We ran DFT (r2SCAN) on lead palladium oxide (PbPdO<sub>2</sub>) (space group Imma) and found that its imaginary dielectric function ε<sub>2</sub> (interband only) at 3 eV is 9.2 and its imaginary dielectric function ε<sub>2</sub> (interband only) at 5 eV is 11.